optB88-vdW run on Ag2 Au3 Cu1 Sn2 [Pn-3m] (remark: doubtful: it includes the strain energy of another functional's geometry) finished: mixing enthalpy with respect to Fm-3m Cu2AgSn and Fm-3m Au2AgSn = 22.76 meV/atom
DFT (r2SCAN) run on Ag4 Au1 Cu7 Sn4 [P-43m] (remark: doubtful: the cell and its end members may not have kept one structure) finished: mixing enthalpy with respect to Fm-3m Cu2AgSn and Fm-3m Au2AgSn = 13.47 meV/atom